Simulation summary

Formula & Space group & Theory & Result \\
\hline
Ba₂SrF₆ & Immm & DFT-PBEsol & calculated direct band gap 6.789 eV \\
ScWN₃ & Pmc2₁ & DFT (r2SCAN) & electron effective mass 0.60 mₑ \\